Task: estimate the CCSD(T)//ωB97X-D3(BJ) result for gaseous TaHF (name: fluorohydridotantalum) (remark: not checked against measurements).
Answer: vertical detachment energy (VDE) of the anion 1.27 eV

Q: What does B2GP-PLYP-D3(BJ)//ωB97X-D3(BJ) give for gaseous TiCl(NH3) (name: amminechlorotitanium) (remark: not checked against measurements)?
A: The vertical detachment energy (VDE) of the anion is 0.63 eV.

Q: What does CCSD(T)//ωB97X-D3(BJ) give for gaseous CrOBr (name: bromooxochromium) (remark: not checked against measurements; spin-contaminated)?
A: The vertical detachment energy (VDE) of the anion is 2.21 eV.

Task: estimate the r²SCAN-D4//ωB97X-D3(BJ) result for gaseous MoO(OMe)2 (name: dimethoxooxomolybdenum) (remark: not checked against measurements).
Answer: vertical detachment energy (VDE) of the anion 1.03 eV

Q: What does ωB97M-V//ωB97X-D3(BJ) give for gaseous MnI(CO)5 (name: pentacarbonyliodomanganese) (remark: not checked against measurements; probably a little low, as the bonds to iodine come out too short)?
A: The vertical detachment energy (VDE) of the anion is 2.13 eV.

Task: estimate the B2GP-PLYP-D3(BJ)//ωB97X-D3(BJ) result for gaseous Mo(CNMe) (name: (methyl isocyanide)molybdenum) (remark: not checked against measurements; spin-contaminated).
Answer: vertical detachment energy (VDE) of the anion 0.76 eV

Task: estimate the r²SCAN-D4//ωB97X-D3(BJ) result for gaseous Ge(OH)(dmamp) (name: (1-dimethylamino-2-methyl-2-propoxo)(hydroxo)germanium) (remark: not checked against measurements; the ion is at best metastable).
Answer: anion vertical detachment energy (after anion rearrangement) 0.68 eV

Task: estimate the r²SCAN-D4//ωB97X-D3(BJ) result for gaseous InH3(NMe3) (name: trihydrido(trimethylamine)indium) (remark: not checked against measurements; the ion is at best metastable).
Answer: anion VDE (anion is a weakly bound complex of fragments) 1.42 eV

Q: What does r²SCAN-D4//ωB97X-D3(BJ) give for gaseous OsS2 (name: osmium disulfide) (remark: not checked against measurements; not a one-electron transition, so may not be a spectrum's first strong band)?
A: The vertical detachment energy (VDE) of the anion is 2.99 eV.

Task: estimate the r²SCAN-D4//ωB97X-D3(BJ) result for gaseous WCl(OH) (name: chloro(hydroxo)tungsten) (remark: not checked against measurements).
Answer: vertical detachment energy (VDE) of the anion 1.30 eV

Task: estimate the ωB97M-V//ωB97X-D3(BJ) result for gaseous InMe2(dmp) (name: (3-dimethylaminopropyl)dimethylindium (DADI)) (remark: not checked against measurements; the ion is at best metastable).
Answer: anion vertical detachment energy (after anion rearrangement) 1.07 eV

Task: estimate the B2GP-PLYP-D3(BJ)//ωB97X-D3(BJ) result for gaseous Fe(CO)4 (name: tetracarbonyliron) (remark: not checked against measurements; spin-contaminated).
Answer: vertical detachment energy (VDE) of the anion 2.46 eV

Q: What does B2GP-PLYP-D3(BJ)//ωB97X-D3(BJ) give for gaseous RhF2(NH2) (name: amidodifluororhodium) (remark: not checked against measurements)?
A: The vertical detachment energy (VDE) of the anion is 3.30 eV.

Task: estimate the CCSD(T)//ωB97X-D3(BJ) result for gaseous n-Si4H10 (name: tetrasilane) (remark: not checked against measurements).
Answer: vertical detachment energy (VDE) of the anion 0.98 eV

Q: What does B2GP-PLYP-D3(BJ)//ωB97X-D3(BJ) give for gaseous tBu-dad (name: 1,4-di-tert-butyl-1,4-diazabutadiene) (remark: not checked against measurements)?
A: The vertical detachment energy (VDE) of the anion is 0.43 eV.

Q: What does r²SCAN-D4//ωB97X-D3(BJ) give for gaseous Si2F6 (name: hexafluorodisilane) (remark: not checked against measurements)?
A: The vertical detachment energy (VDE) of the anion is 2.39 eV.